at 0 K, r2SCAN+rVV10 run on BaI2 in R3m finished: maximum clamped Pockels coefficient r^S = 5.78 pm/V, largest n³r at constant strain = 35.4 pm/V, constant-strain n³r normalised by the permittivity along the field for the most favourable direction = 6.17 pm/V
r2SCAN+rVV10 run on CsTlI2 in P4/mmm finished: average volume per atom = 41 Å³/atom
DFT (LDA) run on MgCuAl in Pnma finished: magnetic moment per atom = 0.0 μB/atom
DFT-r2SCAN run on CaYSi4 in I-4m2 finished: ρ = 3.34 g/cc, E_compound − E_competing phases = 43 meV/atom, atomisation energy per atom = 4.64 eV atom⁻¹, density of states at the Fermi level = 0.32 per eV per atom
r2SCAN+rVV10 run on Pt3SbTe2 in P-3m1 finished: calculated band gap = 0.0 eV
DFT-r2SCAN run on Ba3W2O9 in Cm finished: magnetic moment per atom = 0.0 μB/atom
r2SCAN, quasi-harmonic to first order run on Na3InP2 in P21/c finished: r2SCAN-calculated average linear thermal expansivity at T = 300 K = 22.5 ppm/K, thermodynamic Gruneisen parameter γ_th at T = 300 K from the r2SCAN meta-GGA = 1.41, (∂P/∂T)_V at 300 K (r2SCAN) = 2.48 MPa/K
DFT-HSE06 run on HgSb2S4 in C2/m finished: calculated direct band gap = 1.72 eV
DFT-r2SCAN run on CuScS2 in P3m1 finished: electronic part of the relative permittivity (ε_el) = 9.34, wavenumber of the lowest optical phonon at the Γ point = 100 cm^-1, highest zone-centre vibrational frequency including the LO shift = 396 cm^-1, mean infrared-active phonon frequency = 193 cm^-1
DFT-HSE06 run on CrSe in Cccm finished: calculated direct band gap = 2.43 eV
DFT-PBE run on MnNiAs2 in P-3m1 finished: ρ = 7.28 g/cc, E_compound − E_competing phases = 12 meV/atom, atomisation energy per atom = 3.90 eV atom⁻¹, density of states at the Fermi level = 0.50 per eV per atom
r2SCAN+rVV10 run on Li2ZnBr4 in Pmn21 finished: enthalpy of formation = -1.4 eV atom⁻¹
r2SCAN+rVV10 run on BaZnCl4 in Pnna finished: enthalpy of formation = -2.2 eV atom⁻¹
DFT-r2SCAN run on LiPtAl in F-43m finished: average volume per atom = 17 Å³/atom
DFT-r2SCAN run on BaMg2Ge2 in I4/mmm finished: fraction of incident solar radiation absorbed by a flat surface = 54 %, localised surface plasmon Q factor (−ε_1/ε_2) for 633 nm light = 0.00, R at 633 nm = 48 %, visible light transmission (VLT) at 10 nm film thickness = 24 %, ΔR between polarizations at 633 nm = 5 points, median-to-maximum ratio of the plasma frequencies along the three principal axes = 0.99
DFT-r2SCAN run on half-Heusler TiRuSb in F-43m finished: maximum local magnetic moment = 0.55 μB, μ_0M = 0.18 T, unsigned degree of spin polarisation at E_F = 48 %, energy of the lowest non-ferromagnetic order relative to the ferromagnetic state = 15 meV per magnetic atom
r2SCAN+rVV10 run on La2Te in P4/nmm finished: ρ = 6.97 g/cc, atomisation energy per atom = 4.84 eV atom⁻¹, density of states at the Fermi level = 0.679 per eV per atom
rev-vdW-DF2 run on PbSnI4 in Pmm2 finished: average volume per atom = 42 Å³/atom
DFT-r2SCAN run on HfZrPdN in Cmcm finished: minimum plasma energy ħω_p over all directions = 3.27 eV, max. eigenvalue of the ω_p tensor = 4.49 eV, electron mean free path–resistivity product λρ_0 = 12.4 10⁻¹⁶ Ω m², resistivity times electron mean free path along the axis where the product is smallest = 9.7 10⁻¹⁶ Ω m², resistivity × electron MFP, worst axis = 15.1 10⁻¹⁶ Ω m², rms electron velocity at the Fermi level = 3.18 10⁵ m/s
DFT-r2SCAN run on KFeSe2 in I-42d finished: magnetic moment per atom = 0.0 μB/atom
DFT-r2SCAN run on Li15Cu8Si8 in F-43m finished: energy width ΔE of the transparent range above the lowest plasmon resonance = 0.50 eV, bandwidth of hyperbolic dispersion = 0.00 eV, CIE 1976 a,b chroma = 87, lightness in CIE L*a*b* colour space = 90, a* (CIE 1976 L*a*b*) = -9, CIELAB b* = 86
r2SCAN+rVV10 run on La3Ge2Br3 in C2/m finished: magnetic moment per atom = 0.0 μB/atom
DFT-r2SCAN run on PtCdSn in F-43m finished: average volume per atom = 22 Å³/atom
r2SCAN+rVV10 run on NbWO5(ClO2) in P-1 finished: enthalpy of formation = -1.9 eV atom⁻¹